Simulation summary

Calculations on SiI2CH3(ads) on the mixed Sc–Si termination of ScSi(010) (unit cell edges c < a < b) with r2SCAN+rVV10//rev-vdW-DF2 (remark: the same calculation in rev-vdW-DF2 missed its lab check; some starts fell apart, so it may be short-lived) yield a formation energy (against CH4(g), SiH4(g), HI(g) and H2(g)) of -3.72 eV.
Calculations on Hf-site C near the a-HfO2/a-InGaZn4O7 interface (1.2 Å into the amorphous HfO2 from interface 1, at a site bonded to 5 O, Fermi level at the VBM of amorphous InGaZn4O7, against graphite and hcp Hf) with r2SCAN meta-GGA (remark: one site in one model; includes a wider rearrangement of the stack; not checked against measurements) yield a formation energy (charge +2) of 5.86 eV and a formation energy (charge +1) of 7.05 eV.
Calculations on H_i near the m-ZrO2(001)/a-SiO2 interface (0.7 Å deep into amorphous SiO2 (interface 1), Q = +1 bonded to 1 O, Q = -1 bonded to 1 Si, Fermi level at the valence band maximum of the monoclinic ZrO2, with respect to H2 molecules) with HSE06 hybrid DFT (remark: one site in one model; not checked against measurements) yield a formation energy (charge 0) of 2.41 eV and a formation energy (charge -1) of 4.59 eV.
With rev-vdW-DF2, we obtain for atomic H adsorbed on Al/Cu-terminated η2-CuAl(001) (axes b < c < a) (remark: this method missed its lab check) a formation energy (against H2(g)) of -0.21 eV.
With RPBE//rev-vdW-DF2, we obtain for SiHI2 adsorbed on Si-terminated NiSi2(111) precovered with 6.1 I per nm² (1.15 nm² cell) (remark: the same calculation in rev-vdW-DF2 missed its lab check on clean surfaces) a formation energy (against HI(g), SiH4(g) and H2(g)) of 0.13 eV and a change in adsorption energy from the clean surface (positive if weaker) of 1.66 eV.
With r2SCAN+rVV10//rev-vdW-DF2, we obtain for Al(CH3) adsorbed on the Al-terminated Al3Ta(110) surface precovered with 17.2 Al atoms/nm² (periodic surface cell of 1.4 square nanometres) (remark: the same calculation in rev-vdW-DF2 missed its lab check on clean surfaces) a formation energy (against Al(s), CH4(g) and H2(g)) of 0.45 eV and a change in adsorption energy from the clean surface (positive if weaker) of -0.23 eV.
With HSE06 hybrid DFT, we obtain for an O vacancy in amorphous In-Ga-Zn oxide (In:Ga:Zn = 2:1:1) (mean over 4 sites with 1 In + 2 Ga around the O site, Fermi level at the conduction band minimum, against ½O2) (remark: a learned potential made the glass; not checked against measurements) a formation energy (charge +2) of 2.85 eV.
With DD-PBE0, we obtain for a water molecule added to amorphous indium–gallium oxide (In:Ga = 1:5), either intact or as two hydroxyl groups (at a site beside a void where it rests at charge 0 as two hydroxyls, with O bonded to Ga at 1.97 Å, Ga at 2.12 Å, and O bonded to Ga at 1.93 Å, In at 2.17 Å, Fermi level at the conduction band minimum, against water vapour) (remark: a learned potential made the glass; not checked against measurements, and a related check on crystals missed; without dispersion; one site in one model) a formation energy (charge 0) of -0.87 eV.